Simulation summary

DFT-PBE predicts that the Co-Fe compound Co₃Fe (Pm3̄m) has a volume per atom of 11.2 A^3/atom.

DFT-PBEsol gives the zirconium tantalum carbide ZrTa₂C₃ (C2/m) a N(E) within ~0.4 eV of E_F of 0.285 states/eV per atom and a total energy minus that of the C2/m configuration in which 50% of pairs are unlike of -14.18 meV per atom.

DFT-PBE gives As₆Ga₃In₄P (R3m) (-0.5% uniaxial strain along [0001]) an average strain perpendicular to the loading direction of 0.114 %.

MACE-MPA-0 (machine-learned potential) gives the lanthanum ruthenium silicide LaRu₃Si₂ (P6/mmm) (-2.4% biaxial strain in the (0001) plane) a strain-induced change in total energy of 8.895 meV per atom and a half-trace of the in-plane stress tensor (compression negative) of -3.431 GPa.

PBE+U gives the lead nickel rhodium oxide Pb₃NiRhO₆ (R3̄c) a volume per atom of 14.5 A^3/atom.

rVV10 gives PbSeSnTe (R3m) (remark: without LO-TO splitting) a highest optical phonon frequency at Γ of 120 1/cm.

DFT-PBEsol predicts that AlBN₂ (P3m1) (+1.5% biaxial strain in the (0001) plane) has a strain-induced change in total energy of 5.991 meV per atom and a half-trace of the in-plane stress tensor (compression negative) of 7.804 GPa.

DFT-PBEsol predicts that the tin telluride SnTe₂ (Fd3̄m) has a crystal density of 6.818 g/cm^3, a mean nearest-neighbour distance of 2.979 Å, a lattice parameter a of 11.34 Å and a mean bond length between the Te site and its 3 nearest neighbours of 2.979 Å.

DFT-PBEsol gives B₄CoIr₁₀Mg₄Ni (P4/m) (-1.2% biaxial strain in the (001) plane) an out-of-plane strain normal to (001) of 0.827 %.

DFT-PBE gives F₃Fe₂O (Amm2) (remark: doubtful) a lattice parameter a of 12.44 Å, a unit-cell edge length b of 7.015 Å, a c of 6.600 Å, a crystal density of 4.261 g/cm^3, a mean nearest-neighbour distance of 1.987 Å and a shortest distance between iron and a neighbouring atom of 1.837 Å.

PW91 predicts that R-Nb₂O₅ (+2% uniaxial strain along [100], other dimensions held) has an electron band mass of 0.67 m0. Measurements on Nb2O5 (α) find an electron mass of 4 m_e (oxygen-deficient, n-type, Seebeck effect).

CHGNet 0.3.0+D3(BJ) (machine-learned potential) predicts that cubic diamond (C) (+3% biaxial strain in the (001) plane, other dimensions held) (remark: without LO-TO splitting) has a highest optical phonon frequency at Γ of 1013 1/cm. In the lab, unstrained C (diamond, Fd-3m) shows a highest zone-centre phonon of 1332 cm⁻¹ (single crystal, T2g, Raman).

DFT (LDA) predicts that the Co-Ag-Cu compound CoAgCu₂ (P4/mmm) (at 7.5 GPa) has a N(E) within ~0.2 eV of E_F of 0.867 states/eV per atom, a DOS spin polarization near E_F of -68.64 % and a largest single-site spin moment (m_max) of 1.355 μB.

DFT (LDA) predicts that ScNbCo2Sb2 (R3m) has a lattice parameter a of 4.170 Å, a c of 20.39 Å, a crystal density of 8.099 g/cm^3 and a mean nearest-neighbour distance of 2.500 Å.

DFT-PBEsol predicts that hexagonal diamond Si has a minimum optical phonon frequency ω_min at the Γ point (imaginary modes negative) of 93.88 1/cm.

DFT-PBE gives the Ti-Co-Zn compound TiCoZn₂ (Fm3̄m) a minimum optical phonon frequency ω_min at the Γ point (imaginary modes negative) of 158.5 1/cm.